Relaxed structures from a DFT study of these cases:
- the reaction In(dmae)2* + F* + Hdmae(g) → In(dmae)3* + HF(g) (dmae = 2-dimethylaminoethoxide) at a top In atom (originally bonded to 6 F) on InF3(01-12)
- the reaction In(dmae)3* → In vacancy + In(dmae)3(g) (dmae = 2-dimethylaminoethoxide) at a top In atom (originally bonded to 6 F) on InF3(01-12)
- the reaction In* + 3 F* → In vacancy + InF3(g) at a top In atom (originally bonded to 6 F) on InF3(01-12)
- the reaction In* + 3 F* + 3 Hdmae(g) → In vacancy + In(dmae)3(g) + 3 HF(g) (dmae = 2-dimethylaminoethoxide) at a top In atom (originally bonded to 6 F) on InF3(01-12)
- the vacancy left by removing a top In atom (originally bonded to 6 F) and 3 F on InF3(01-12)
- the etch reaction InF3(s) + 3 Hdmae(g) → In(dmae)3(g) + 3 HF(g) (dmae = 2-dimethylaminoethoxide) of bulk InF3 (R-3c)
- a top In atom (originally bonded to 6 F) carrying 2 dmae (the surface has 2 F fewer; dmae = 2-dimethylaminoethoxide) on InF3(01-12)
- a top In atom (originally bonded to 6 F) carrying 3 dmae (the surface has 3 F fewer; dmae = 2-dimethylaminoethoxide) on InF3(01-12)

They can include metastable forms and reference structures, such as a clean host or a free molecule. Learned potentials proposed many of the starting structures, and made any amorphous part.

A slab (C12F69H30In24N3O3), relaxed in r2SCAN+rVV10 with the first 24 atoms held:
141
Lattice="11.4597 0 0 5.7299 10.2496 0 0 0 30" pbc="T T F"
F 4.925 1.24 6.003
F 10.655 1.24 6.003
F 7.801 6.435 6
F 13.531 6.436 6
F 10.554 8.828 6.565
F 16.284 8.828 6.565
F 7.689 9.105 6.56
F 13.419 9.105 6.56
F 5.389 3.709 6.727
F 11.118 3.709 6.727
F 2.524 3.971 6.723
F 8.254 3.971 6.723
In 0.406 0.037 7.272
In 6.136 0.037 7.272
F 1.966 1.437 7.312
F 7.696 1.437 7.312
In 3.796 2.465 7.317
In 9.526 2.465 7.317
In 6.662 5.218 7.319
In 12.392 5.218 7.319
F 4.825 6.239 7.313
F 10.555 6.239 7.314
In 9 7.645 7.278
In 14.73 7.645 7.277
F 4.725 0.991 8.483
F 10.463 1.011 8.48
F 7.579 6.663 8.483
F 13.276 6.717 8.462
F 6.662 4.183 9.125
F 9.624 8.33 9.14
F 15.321 8.405 9.117
F 6.774 9.614 9.136
F 12.52 9.594 9.129
F 9.4 3.338 9.236
F 3.822 3.375 9.19
F 12.357 4.264 9.155
F 5.795 6.75 10.308
F 8.918 5.908 10.513
F 14.596 5.899 10.518
F 11.621 6.81 10.545
F 3.015 0.938 10.621
F 8.701 0.998 10.588
F 6.052 1.772 10.692
F 11.712 1.799 10.685
In 7.023 5.202 10.861
In 12.735 5.122 11.01
In 1.228 0.031 11.133
In 4.192 2.585 11.095
In 9.853 2.61 11.149
In 15.555 7.648 11.073
In 12.715 10.221 11.125
In 9.835 7.671 11.161
F 7.973 8.515 11.483
F 10.878 9.407 11.55
F 2.425 3.501 11.618
F 10.883 4.336 11.557
F 13.746 8.486 11.567
F 16.613 9.351 11.554
F 5.37 4.221 11.672
F 8.166 3.726 11.996
F 7.257 6.123 12.696
F 10.08 1.634 12.949
F 13.05 5.895 12.887
F 4.436 6.75 12.902
F 4.427 1.774 12.997
F 7.32 0.477 13.106
F 1.385 0.589 13.139
F 10.011 6.884 13.055
F 12.16 3.259 13.598
F 9.365 9.243 13.944
In 7.725 4.758 14.131
F 6.663 3.025 14.309
F 3.422 3.934 14.449
F 6.409 8.339 14.397
F 15.092 8.929 14.373
F 9.509 3.843 14.553
In 13.023 4.842 14.667
F 12.023 8.493 14.668
In 10.819 2.227 14.821
In 4.752 2.389 14.944
In 4.714 7.204 14.912
F 5.891 5.405 14.961
In 7.674 9.923 14.962
In 13.43 10.007 15.034
F 11.329 5.887 15.128
In 10.169 7.64 15.109
F 8.567 6.183 15.306
F 14.279 6.322 15.415
F 8.97 1.414 15.451
F 5.99 0.828 15.622
O 3.141 1.291 15.739
O 11.759 0.685 15.846
F 12.087 3.543 16.086
O 8.632 8.629 16.318
H 15.914 9.789 16.606
F 5.113 7.322 16.852
F 13.758 9.393 16.903
C 11.061 0.076 16.959
H 4.503 5.211 17.004
C 2.988 1.507 17.141
N 4.87 3.129 17.113
H 6.635 4.256 17.08
H 6.881 2.488 17.207
H 3.046 4.195 17.159
H 2.19 2.231 17.317
H 11.487 5.505 17.417
H 12.685 6.825 17.389
H 7.317 7.472 17.435
H 6.002 9.584 17.4
H 10.242 1.979 17.487
C 6.272 3.332 17.53
C 4.082 4.325 17.468
H 9.187 6.011 17.507
N 10.686 7.451 17.453
C 8.277 7.992 17.527
H 2.672 0.581 17.633
H 5.041 1.145 17.703
H 12.013 9.058 17.74
C 4.298 1.937 17.785
C 11.737 6.487 17.811
H 10.282 9.481 17.752
C 9.372 6.995 17.94
C 10.632 1.091 17.997
C 11.019 8.749 18.064
H 8.177 8.756 18.311
H 9.775 0.666 18.55
H 6.326 3.429 18.62
H 4.105 4.457 18.557
H 11.336 3.552 18.663
H 4.129 2.161 18.846
N 11.702 1.514 18.895
H 11.831 6.431 18.904
H 9.389 6.897 19.035
H 11.003 8.657 19.159
C 11.43 2.819 19.465
H 6.366 9.798 19.508
C 0.462 0.534 19.941
H 10.505 2.837 20.072
H 12.259 3.118 20.111
H 1.34 0.811 20.53
H 11.057 0.451 20.626

A slab (C12F69H30In24N3O3), relaxed in r2SCAN+rVV10 with the first 24 atoms held:
141
Lattice="11.4597 0 0 5.7299 10.2496 0 0 0 30" pbc="T T F"
F 4.925 1.24 6.003
F 10.655 1.24 6.003
F 7.801 6.435 6
F 13.531 6.436 6
F 10.554 8.828 6.565
F 16.284 8.828 6.565
F 7.689 9.105 6.56
F 13.419 9.105 6.56
F 5.389 3.709 6.727
F 11.118 3.709 6.727
F 2.524 3.971 6.723
F 8.254 3.971 6.723
In 0.406 0.037 7.272
In 6.136 0.037 7.272
F 1.966 1.437 7.312
F 7.696 1.437 7.312
In 3.796 2.465 7.317
In 9.526 2.465 7.317
In 6.662 5.218 7.319
In 12.392 5.218 7.319
F 4.825 6.239 7.313
F 10.555 6.239 7.314
In 9 7.645 7.278
In 14.73 7.645 7.277
F 4.703 0.964 8.474
F 10.477 1.012 8.484
F 7.573 6.697 8.471
F 13.282 6.714 8.467
F 15.36 8.383 9.111
F 12.52 9.547 9.089
F 6.783 9.606 9.137
F 3.754 3.332 9.209
F 9.446 3.353 9.203
F 6.606 4.317 9.2
F 12.352 4.264 9.158
F 9.604 8.343 9.154
F 14.571 5.89 10.54
F 5.85 6.769 10.533
F 11.563 6.783 10.529
F 8.753 0.907 10.554
F 5.975 1.793 10.631
F 2.995 0.909 10.675
F 11.687 1.781 10.738
F 8.803 5.958 10.702
In 6.959 0.015 11.031
In 12.697 5.122 11.016
In 1.201 0.002 11.128
In 4.127 2.579 11.132
In 9.822 2.594 11.12
In 6.961 5.119 11.099
In 15.513 7.649 11.07
In 9.814 7.707 11.164
F 13.663 8.486 11.464
F 16.584 9.349 11.538
F 10.864 9.46 11.513
F 10.86 4.324 11.575
F 7.957 8.528 11.61
F 2.351 3.492 11.663
F 8.037 3.453 11.719
F 5.19 4.245 11.728
F 13.082 5.944 12.886
F 7.165 0.716 12.978
F 7.192 5.813 13.046
F 4.38 6.821 12.956
F 9.952 1.797 13.053
F 4.356 1.87 13.091
F 10.161 7.199 13.117
F 1.252 0.557 13.152
F 12.105 3.353 13.673
F 14.965 9.198 13.693
F 9.324 9.531 14.034
F 6.419 3.414 14.522
F 3.431 4.097 14.67
F 9.299 4.134 14.682
In 12.987 4.947 14.682
F 12.17 8.615 14.737
In 13.495 10.191 14.782
In 10.604 2.551 14.887
In 4.301 7.627 14.852
In 7.449 5.153 14.981
F 6.095 8.651 15.005
In 7.581 10.164 15.034
In 4.697 2.427 15.053
F 11.378 6.149 15.149
In 10.224 7.952 15.156
F 8.446 6.908 15.256
F 6.002 0.802 15.546
F 5.548 6.085 15.456
F 8.816 1.532 15.556
F 14.191 6.428 15.553
O 2.878 1.656 15.737
O 11.61 0.999 15.856
F 11.939 3.806 16.132
F 14.616 8.935 16.146
O 8.802 9.201 16.466
F 7.62 4.846 16.95
H 15.973 10.164 16.961
C 11.106 0.554 17.122
C 2.667 1.939 17.113
H 12.76 7.155 17.108
H 2.192 2.92 17.214
H 3.737 4.531 17.225
H 11.022 5.417 17.208
N 4.966 2.805 17.351
H 9.915 2.296 17.548
H 7.055 3.073 17.517
H 5.463 4.839 17.464
N 10.716 7.487 17.5
H 1.989 1.21 17.556
H 9.363 5.857 17.615
H 7.968 7.658 17.578
H 12.354 8.808 17.564
H 6.146 10.199 17.618
H 4.368 0.857 17.736
H 6.478 1.393 17.701
C 4.635 4.192 17.739
C 8.533 8.592 17.701
C 10.412 6.074 17.816
C 12.138 7.758 17.763
C 3.963 1.86 17.873
C 6.276 2.436 17.927
C 10.746 1.725 18.021
H 11.592 2.409 18.093
C 9.875 8.342 18.357
H 7.95 9.255 18.356
H 10.383 9.3 18.48
H 4.477 4.238 18.824
H 12.38 7.539 18.812
H 8.347 0.87 18.906
H 3.801 2.043 18.945
H 10.622 5.895 18.879
H 15.185 9.733 18.866
H 6.236 2.571 19.016
H 9.764 7.885 19.349
C 9.233 0.416 19.383
N 10.383 1.307 19.366
H 9.273 3.075 19.808
C 10.124 2.479 20.185
H 11.007 3.121 20.197
H 8.981 0.18 20.418
H 9.905 2.172 21.209

A slab (C12F69H30In24N3O3), relaxed in r2SCAN+rVV10 with the first 24 atoms held:
141
Lattice="11.4597 0 0 5.7299 10.2496 0 0 0 30" pbc="T T F"
F 4.925 1.24 6.003
F 10.655 1.24 6.003
F 7.801 6.435 6
F 13.531 6.436 6
F 10.554 8.828 6.565
F 16.284 8.828 6.565
F 7.689 9.105 6.56
F 13.419 9.105 6.56
F 5.389 3.709 6.727
F 11.118 3.709 6.727
F 2.524 3.971 6.723
F 8.254 3.971 6.723
In 0.406 0.037 7.272
In 6.136 0.037 7.272
F 1.966 1.437 7.312
F 7.696 1.437 7.312
In 3.796 2.465 7.317
In 9.526 2.465 7.317
In 6.662 5.218 7.319
In 12.392 5.218 7.319
F 4.825 6.239 7.313
F 10.555 6.239 7.314
In 9 7.645 7.278
In 14.73 7.645 7.277
F 4.705 0.965 8.474
F 10.476 1.011 8.484
F 7.574 6.698 8.472
F 13.284 6.712 8.467
F 9.604 8.364 9.14
F 15.357 8.378 9.115
F 12.521 9.547 9.09
F 6.782 9.615 9.142
F 3.75 3.327 9.212
F 9.449 3.352 9.205
F 6.606 4.314 9.197
F 12.348 4.265 9.159
F 14.566 5.891 10.547
F 5.846 6.767 10.535
F 11.561 6.779 10.513
F 8.751 0.908 10.551
F 5.971 1.793 10.641
F 2.994 0.905 10.695
F 11.688 1.78 10.746
F 8.804 5.955 10.692
In 6.96 0.016 11.033
In 12.692 5.121 11.019
In 1.196 0 11.141
In 4.123 2.579 11.139
In 9.822 2.592 11.124
In 6.961 5.116 11.095
In 15.512 7.646 11.077
In 9.81 7.713 11.133
F 13.665 8.489 11.48
F 16.577 9.349 11.541
F 10.862 9.462 11.504
F 10.86 4.319 11.589
F 7.953 8.521 11.599
F 8.033 3.448 11.715
F 2.345 3.491 11.662
F 5.185 4.249 11.723
F 13.074 5.936 12.892
F 7.163 0.709 12.984
F 9.956 1.777 13.049
F 7.178 5.805 13.04
F 4.373 6.833 12.973
F 4.347 1.894 13.109
F 10.167 7.213 13.078
F 1.244 0.52 13.177
F 12.119 3.325 13.686
F 14.979 9.21 13.724
F 9.328 9.547 14.039
F 6.405 3.427 14.556
F 9.278 4.102 14.611
F 3.394 4.098 14.717
In 12.949 4.949 14.693
F 12.186 8.597 14.726
In 13.487 10.191 14.794
In 10.596 2.537 14.886
In 4.288 7.623 14.876
In 7.466 5.157 14.977
In 4.683 2.441 15.075
F 11.281 6.09 15.083
In 10.233 7.94 15.108
F 6.076 8.654 15.09
In 7.587 10.153 15.067
F 8.422 6.942 15.191
F 5.995 0.815 15.549
F 5.55 6.079 15.456
F 8.812 1.526 15.565
F 14.149 6.443 15.557
O 2.891 1.637 15.779
O 11.618 1.003 15.877
F 11.884 3.808 16.137
F 14.587 8.93 16.175
O 8.838 9.167 16.466
F 7.738 4.864 16.937
H 16 10.14 16.979
C 11.114 0.556 17.142
C 2.644 1.988 17.132
H 2.156 2.966 17.174
H 3.731 4.607 17.224
H 12.56 6.478 17.306
N 4.94 2.87 17.373
H 5.464 4.902 17.416
H 11.075 5.509 17.426
N 10.789 7.597 17.426
H 9.887 2.283 17.531
H 7.026 3.153 17.545
H 1.963 1.274 17.596
H 9.018 6.528 17.64
H 12.525 8.76 17.555
H 11.013 9.68 17.56
H 6.466 1.466 17.701
C 4.636 4.272 17.727
C 8.549 8.64 17.731
H 6.166 10.231 17.655
C 11.579 6.406 17.773
H 7.51 8.29 17.804
H 4.324 0.955 17.899
C 3.92 1.965 17.932
C 6.252 2.502 17.945
C 11.5 8.782 17.926
C 10.714 1.726 18.025
C 9.452 7.447 18.038
H 11.548 2.423 18.115
H 8.686 9.422 18.496
H 8.307 0.839 18.847
H 4.505 4.351 18.814
H 11.705 6.361 18.864
H 15.164 9.717 18.86
H 3.725 2.229 18.981
H 6.212 2.618 19.037
H 11.519 8.79 19.025
H 9.558 7.335 19.127
C 9.185 0.404 19.358
N 10.323 1.311 19.364
H 9.177 3.066 19.764
C 10.026 2.485 20.167
H 10.899 3.139 20.197
H 8.905 0.177 20.388
H 9.785 2.182 21.188

A slab (C12F69H30In24N3O3), relaxed in r2SCAN+rVV10 with the first 24 atoms held:
141
Lattice="11.4597 0 0 5.7299 10.2496 0 0 0 30" pbc="T T F"
F 4.925 1.24 6.003
F 10.655 1.24 6.003
F 7.801 6.435 6
F 13.531 6.436 6
F 10.554 8.828 6.565
F 16.284 8.828 6.565
F 7.689 9.105 6.56
F 13.419 9.105 6.56
F 5.389 3.709 6.727
F 11.118 3.709 6.727
F 2.524 3.971 6.723
F 8.254 3.971 6.723
In 0.406 0.037 7.272
In 6.136 0.037 7.272
F 1.966 1.437 7.312
F 7.696 1.437 7.312
In 3.796 2.465 7.317
In 9.526 2.465 7.317
In 6.662 5.218 7.319
In 12.392 5.218 7.319
F 4.825 6.239 7.313
F 10.555 6.239 7.314
In 9 7.645 7.278
In 14.73 7.645 7.277
F 4.714 0.961 8.474
F 10.455 0.99 8.473
F 7.561 6.705 8.471
F 13.297 6.698 8.473
F 9.595 8.364 9.146
F 15.334 8.362 9.146
F 12.523 9.501 9.076
F 6.768 9.607 9.144
F 3.766 3.335 9.207
F 9.457 3.361 9.194
F 6.601 4.316 9.192
F 12.353 4.276 9.158
F 8.735 0.938 10.503
F 11.574 6.841 10.518
F 5.955 1.803 10.63
F 14.566 5.955 10.608
F 5.859 6.799 10.595
F 3.01 0.921 10.665
F 11.699 1.807 10.667
F 8.812 5.975 10.677
In 6.958 0.03 10.981
In 12.683 5.156 11.007
In 1.199 0.037 11.124
In 9.836 2.598 11.116
In 6.975 5.119 11.077
In 15.537 7.687 11.137
In 4.116 2.6 11.151
In 9.804 7.73 11.155
F 10.85 4.345 11.539
F 10.884 9.469 11.513
F 2.34 3.526 11.623
F 7.958 8.564 11.607
F 16.572 9.413 11.594
F 8.027 3.428 11.679
F 5.185 4.275 11.714
F 13.759 8.633 11.654
F 7.14 0.768 12.93
F 12.973 6.04 12.857
F 10.048 1.688 12.986
F 7.219 5.772 13.016
F 1.344 0.686 13.103
F 4.323 1.957 13.138
F 4.303 7.03 13.107
F 10.134 7.246 13.113
F 12.168 3.418 13.642
F 9.365 9.573 14.044
F 9.463 4.102 14.123
F 6.472 3.265 14.428
F 3.357 4.27 14.514
F 6.231 8.596 14.647
In 12.904 5.083 14.673
In 7.5 0.209 14.821
In 10.656 2.564 14.807
F 14.841 9.212 14.799
In 7.672 4.923 14.852
In 7.578 10.184 14.976
In 4.589 2.689 15.072
F 11.236 6.17 15.141
In 4.558 7.421 15.119
F 12.052 8.803 15.051
F 8.392 6.792 15.249
In 10.111 7.945 15.172
F 8.76 1.688 15.435
F 5.735 5.679 15.401
F 14.091 6.566 15.528
O 11.615 0.994 15.785
F 5.895 1.088 15.782
O 2.909 1.642 15.765
F 11.925 3.839 16.095
O 8.66 9.106 16.437
F 8.389 4.332 16.633
H 15.88 10.098 16.676
C 10.983 0.483 16.966
F 4.691 7.76 17.074
C 2.648 1.822 17.151
H 2.788 4.483 17.204
H 4.285 5.441 17.24
H 9.956 2.355 17.251
H 1.891 2.599 17.276
N 4.574 3.349 17.311
H 10.914 5.486 17.45
H 12.363 6.518 17.438
N 10.539 7.558 17.505
H 5.961 10.091 17.5
H 2.252 0.901 17.587
H 6.558 2.68 17.579
H 6.361 4.433 17.565
C 3.787 4.558 17.626
H 8.826 6.395 17.585
H 7.216 8.103 17.555
C 8.239 8.493 17.635
H 12.176 8.839 17.749
H 7.948 0.805 17.823
H 4.626 1.336 17.82
H 10.594 9.637 17.785
C 10.525 1.618 17.862
C 3.918 2.161 17.896
C 5.918 3.5 17.897
C 11.363 6.389 17.854
C 9.17 7.337 18.014
C 11.147 8.756 18.098
H 14.672 9.619 18.227
H 11.387 2.159 18.26
H 8.247 9.244 18.44
C 8.591 0.334 18.596
H 3.698 4.651 18.716
H 11.438 6.309 18.947
N 9.708 1.178 18.982
H 3.702 2.347 18.957
H 5.843 3.506 18.992
H 8.635 3.016 19.116
H 9.196 7.229 19.108
H 11.15 8.686 19.195
H 7.968 0.152 19.474
C 9.256 2.342 19.729
H 10.122 2.909 20.077
H 8.683 2.02 20.6

A slab (C12F69H30In24N3O3), relaxed in r2SCAN+rVV10 with the first 24 atoms held:
141
Lattice="11.4597 0 0 5.7299 10.2496 0 0 0 30" pbc="T T F"
F 4.925 1.24 6.003
F 10.655 1.24 6.003
F 7.801 6.435 6
F 13.531 6.436 6
F 10.554 8.828 6.565
F 16.284 8.828 6.565
F 7.689 9.105 6.56
F 13.419 9.105 6.56
F 5.389 3.709 6.727
F 11.118 3.709 6.727
F 2.524 3.971 6.723
F 8.254 3.971 6.723
In 0.406 0.037 7.272
In 6.136 0.037 7.272
F 1.966 1.437 7.312
F 7.696 1.437 7.312
In 3.796 2.465 7.317
In 9.526 2.465 7.317
In 6.662 5.218 7.319
In 12.392 5.218 7.319
F 4.825 6.239 7.313
F 10.555 6.239 7.314
In 9 7.645 7.278
In 14.73 7.645 7.277
F 4.726 0.992 8.483
F 10.466 1.013 8.48
F 7.578 6.663 8.482
F 13.275 6.716 8.462
F 6.661 4.182 9.124
F 9.624 8.327 9.142
F 15.32 8.402 9.119
F 6.773 9.616 9.137
F 12.521 9.591 9.127
F 9.398 3.338 9.236
F 3.82 3.374 9.191
F 12.361 4.259 9.153
F 5.795 6.749 10.307
F 8.916 5.908 10.512
F 14.599 5.897 10.515
F 11.622 6.811 10.546
F 3.013 0.94 10.617
F 8.7 0.999 10.588
F 6.051 1.771 10.691
F 11.71 1.798 10.694
In 7.021 5.2 10.861
In 12.737 5.121 11.005
In 1.229 0.03 11.135
In 4.191 2.583 11.095
In 9.851 2.613 11.149
In 15.557 7.645 11.077
In 12.715 10.219 11.121
In 9.836 7.668 11.163
F 10.882 4.341 11.546
F 7.976 8.516 11.487
F 10.877 9.405 11.546
F 2.427 3.502 11.625
F 13.747 8.485 11.565
F 16.614 9.35 11.555
F 5.369 4.217 11.673
F 8.167 3.732 12.001
F 7.249 6.125 12.693
F 13.062 5.898 12.88
F 4.442 6.741 12.902
F 10.065 1.644 12.955
F 4.425 1.76 12.994
F 7.311 0.476 13.102
F 1.399 0.589 13.141
F 10.003 6.882 13.059
F 12.134 3.268 13.59
F 9.381 9.244 13.957
In 7.714 4.77 14.136
F 6.657 3.032 14.301
F 15.106 8.934 14.322
F 6.436 8.323 14.375
F 3.427 3.907 14.457
F 9.487 3.848 14.585
In 13.036 4.837 14.654
F 12.025 8.476 14.664
In 10.799 2.238 14.828
In 4.763 2.364 14.94
In 4.719 7.225 14.909
F 5.891 5.42 14.98
In 7.678 9.913 14.961
In 13.444 9.984 15.017
F 11.337 5.874 15.117
In 10.174 7.628 15.12
F 8.56 6.196 15.308
F 14.299 6.307 15.412
F 8.963 1.396 15.455
F 6.002 0.805 15.615
O 11.732 0.661 15.799
O 3.146 1.284 15.762
F 12.127 3.528 16.074
O 8.651 8.649 16.334
F 5.109 7.41 16.843
F 13.796 9.317 16.861
H 16.004 9.869 16.858
H 4.605 5.194 16.999
C 11.179 0.195 17.051
N 4.923 3.104 17.108
H 6.712 4.197 17.058
C 3.015 1.514 17.158
H 6.924 2.425 17.181
H 3.127 4.22 17.154
H 2.252 2.281 17.326
H 11.376 5.399 17.423
H 12.632 6.664 17.411
H 7.298 7.527 17.443
C 6.334 3.279 17.511
C 4.164 4.319 17.467
H 9.112 6.006 17.521
N 10.665 7.384 17.463
C 8.273 8.016 17.541
H 6.176 9.776 17.519
H 10.048 1.953 17.568
H 2.682 0.601 17.664
H 5.064 1.117 17.699
H 12.062 8.935 17.744
C 4.339 1.923 17.789
C 11.666 6.368 17.823
H 10.351 9.429 17.774
C 10.906 1.369 17.975
H 11.771 2.034 17.973
C 9.333 6.983 17.952
C 11.059 8.665 18.077
H 8.189 8.777 18.33
H 6.4 3.375 18.601
H 4.192 4.451 18.555
H 4.186 2.152 18.852
H 11.749 6.303 18.916
H 15.312 9.461 18.868
H 9.349 6.887 19.047
H 8.561 0.631 19.119
H 11.047 8.569 19.172
N 10.656 0.961 19.345
C 9.476 0.116 19.464
H 9.656 2.753 19.927
H 11.426 2.749 20.11
C 10.532 2.129 20.194
H 15.076 10.087 20.511
H 10.421 1.818 21.234
